First-principles data

When Al2 Ba1 Hf1 O6 in No. 123 is calculated with PBEsol (remark: doubtful), the hole eff. mass (directional harmonic avg.) is 1.995 m0.

When IrPd2NiGe2 in P-4m2 (-1.2% uniaxial strain along [100]) is calculated with PBEsol, the DOS within ~0.2 eV of E$_F$ is 0.375 states/eV per atom, the energy difference ΔE with respect to the unstrained lattice is 0.631 meV/atom and the uniaxial stress (tension positive) is -1.073 GPa.

When N2 V1 Zr1 in No. 164 (-3% biaxial strain in the (0001) plane) is calculated with SevenNet-l3i5 (machine-learned potential), the volume per atom is 10.4 Å³/atom.

When Ag6 In1 Sn1 in No. 123 (+2% biaxial strain in the (100) plane) is calculated with PET-OMat-S (machine-learned potential), the volume per atom is 19.3 Å³/atom.